Calculated properties

| compound | space group | case | functional | surface energy [J/m²] |
|---|---|---|---|---|
| BeSr2Si2O7 | P-42_1m | (110) slab | r2SCAN | 1.2 |
| ZnMg2SeS2 | Cmc2_1 | (100) slab | r2SCAN | 0.5 |
| Al3IrNi2Y3 | P-62m | (10-10) slab, NSP calculation | r2SCAN | 1.6 |
| PbHg3CdZn4Sn3O16 | P2 | (010) surface | r2SCAN | 0.7 |